r²SCAN run on delafossite AgInO2 (R-3m) finished: direction-averaged coefficient of linear thermal expansion (CLTE) at room temperature = 6.3 ×10⁻⁶ K⁻¹, mean coefficient of linear thermal expansion from 300 to 1000 K = 7.5 ×10⁻⁶ K⁻¹, fully quasi-harmonic thermal expansion coefficient at room temperature = 6.5 ×10⁻⁶ K⁻¹, average Gruneisen parameter at room temperature = 0.98, isochoric temperature derivative of pressure at room temperature = 2.3 MPa/K, ZPE-induced relative change in equilibrium volume = 0.63 % of volume